First-principles data

Sn2CuPt [#58] (biaxially strained by +3% in the (001) plane, cell otherwise fixed) was studied in DFT (PBE), where its density of states within about 0.2 eV of the Fermi level equals 0.418 states/eV per atom and its energy relative to the unstrained cell equals 21.28 meV/atom.
Within GFN1-xTB (tight binding), α-Ti is found to have a bulk modulus of 153 GPa. Measurements on it find a bulk modulus of 105.1 GPa (α (hcp)).
Within DFT (r2SCAN), NiCo4Fe [#156] (biaxially strained by +1% in the (0001) plane, cell otherwise fixed) is found to have a magnetic moment of 1.72 μB/atom.
Within SCAN, CoPd2Si6 [I4/mmm] (remark: doubtful: it includes the strain energy of another functional's geometry) is found to have a formation energy of -0.29 eV/atom.
Within DFT-LDA, Ti3TaSi4 [#47] (uniaxial [100] strain of +1.6%) is found to have a volume of 14.3 Å³/atom.
Within DFT (PBE), Cu6SbSn [#123] is found to have a formation energy of 0.06 eV/atom.
Zr3W3Bi2 [R32] was studied in DFT (r2SCAN), where its theoretical band gap equals 0.00 eV.
Within optB86b-vdW, a freestanding sheet of MoWTaS6 (remark: doubtful: it includes the strain energy of another functional's geometry) is found to have a formation energy of -0.99 eV/atom.
In3Sc2Y3N8 [#8] was studied in DFT-LDA (remark: doubtful: it includes the strain energy of another functional's geometry), where its formation energy equals -1.31 eV/atom.
AlInScN3 [#12] was studied in DFT (PBEsol), where its lattice constant a equals 16.27 Å, its lattice constant b equals 3.128 Å, its lattice constant c equals 5.330 Å, its density equals 5.925 g/cm³, its mean distance to the nearest neighbour equals 2.151 Å and its β of the conventional cell equals 109.0 °.
Within PBEsol+SOC, Mo2WTa [#10] (under biaxial strain of -2% in the (001) plane) is found to have a density of states within about 0.2 eV of the Fermi level of 0.433 states/eV per atom and a mean Fermi velocity of 7.202 10⁵ m/s.
VTaS5 [#107] was studied in LAK, where its density of states within about 0.2 eV of the Fermi level equals 0.554 states/eV per atom.
SnGe4Si [#156] (under biaxial strain of -2.25% in the (11-20) plane) was studied in GFN1-xTB (tight binding), where its energy relative to the unstrained cell equals 9.538 meV/atom and its mean in-plane stress, positive in tension equals -2.527 GPa.
TiFe3Cs2F12 [#12] was studied in PBE+U, where its formation energy equals -3.07 eV/atom.
Sr3Ba [#225] was studied in DFT (PBE), where its volume equals 52.9 Å³/atom.
Mn5O8 [C2/m] (+1% biaxial strain in the (001) plane) was studied in DFT (PBEsol) (remark: doubtful: this method may have relaxed the cell to another structure than the given one), where its magnetic moment equals 0.08 μB/atom.
MoW3Te8 [#6] was studied in rSCAN, where its theoretical band gap equals 0.00 eV.
Within DFT (PBE), MoCaSr2O6 [#225] (at p = 2 GPa) is found to have an electron effective mass of 0.82 m_e.
Within DFT (PBE), KLaCr2O6 [P4/mmm] (at 4 GPa) is found to have a volume of 11.2 Å³/atom.
AuSbS2 [#15] was studied in DFT (PBE), where its volume equals 30.2 Å³/atom.
Within DFT (PBEsol), SnCu3 [#225] (with the lattice vectors of Ge3Sn) is found to have a density of states within about 0.2 eV of the Fermi level of 0.317 states/eV per atom and a mean Fermi velocity of 8.743 10⁵ m/s.
Within DFT (PBE), Ge5Sn3 [#38] (at p = 5 GPa) is found to have a volume of 26.2 Å³/atom.
Within DFT (PBEsol), RuMoNi6 [P-6m2] (at 2.5 GPa) is found to have a lattice constant a of 5.011 Å, a lattice constant c of 4.119 Å, a density of 10.18 g/cm³, a mean distance to the nearest neighbour of 2.498 Å and a mean distance from the Ru site to its 12 nearest neighbours of 2.511 Å.
Within DFT (PBE), SnPbCs2Cl6 [#123] is found to have a hole mass (harmonic mean over directions) of 0.164 m_e, a shear modulus (Hill average) of 9.57 GPa, a Young's modulus (Hill average) of 25.16 GPa, an elastic constant C11 of 49.95 GPa and an elastic constant C12 of 8.84 GPa.
AlGa2PAs2 [#156] (under biaxial strain of +0.75% in the (11-20) plane) was studied in DFT (PBEsol) (remark: doubtful), where its static dielectric constant equals 13.6.
Within DFT-LDA, Si5Ge7 [#8] (at p = 3 GPa) is found to have a volume of 20.1 Å³/atom.
Within MACE-MPA-0 (machine-learned potential), VTiNb2O8 [#8] (uniaxial [010] strain of -0.75%) is found to have an energy relative to the unstrained cell of 0.377 meV/atom and a uniaxial stress, positive in tension of -1.194 GPa.
La2SiGeO7 [#8] was studied in HSEsol, where its theoretical band gap equals 5.90 eV.
TaBiCa2O6 [#87] (at p = 2 GPa) was studied in MACE-MPA-0 (machine-learned potential), where its volume equals 14.3 Å³/atom.
Within PET-OMat-S (machine-learned potential), MoCrN2 [#156] is found to have a lowest optical phonon at the zone centre (negative if imaginary) of -75.45 cm⁻¹.
Within PET-OMat-S (machine-learned potential), Ni3Co4Mn [#115] is found to have a shear modulus (Hill average) of 88.47 GPa, a Young's modulus (Hill average) of 226.0 GPa, an elastic constant C11 of 239.2 GPa, an elastic constant C12 of 128.8 GPa, an elastic constant C13 of 139.1 GPa and an elastic constant C33 of 230.1 GPa.
GaIn6P5As2 [#107] was studied in DFT (PBEsol), where its volume equals 20.6 Å³/atom.